formula, case, theory, remark, energy of the segregated solute minus that of the solute on a substitutional site in bulk CoSi₂ [eV]
W_Si at the Σ9 (221)[11̄0] STGB in fluorite-structured CoSi₂, "solute on the Si site 2.8 Å away from the interface plane, boundary area of 1.27 nm² per solute atom", r²SCAN, not checked against measurements, -0.06